HSE06 predicts that an As vacancy near the interface of pseudomorphic In0.5Ga0.5P on GaAs(001) (2.1 Å into the GaAs from interface 1, at a site bonded to 4 Ga) (remark: one site in one model; a metastable level; this method missed its lab check) has a (+1/0) charge transition level above the VBM of In₀.₅Ga₀.₅P of 1.12 eV, a distance below the In₀.₅Ga₀.₅P CBM of the Fermi level at which charge states +1 and 0 have equal formation energy of 0.64 eV, a (0/-1) charge transition level above the VBM of GaAs of 0.69 eV, a distance below the GaAs CBM of the Fermi level at which charge states 0 and -1 have equal formation energy of 0.56 eV, a (0/-1) charge transition level above the VBM of In₀.₅Ga₀.₅P of 1.05 eV and a distance below the In₀.₅Ga₀.₅P CBM of the Fermi level at which charge states 0 and -1 have equal formation energy of 0.71 eV.